DFT results

PBEsol+D3 gives Mg2SnSiN4 [No. 82] a volume of 12 Å^3/atom.